First-principles data

| Formula | Space group | Method | Result |
|---|---|---|---|
| tetragonal MgGa2SiAs4 | I-42m | HSE06 | calculated minimum direct band gap 1.53 eV; ρ 4.40 g/cc; energy relative to competing phases 14 meV atom⁻¹ |
| Pb2TeS | R-3m | Meep, on r²SCAN with the gap of HSE06 | extinction ratio of the wire grid at 248 nm 18.4 dB; TM transmittance of the wire-grid polarizer at 248 nm 48 % |